RbCdBr3 (Pm-3m); r2SCAN; electron effective mass m*: 0.19 m0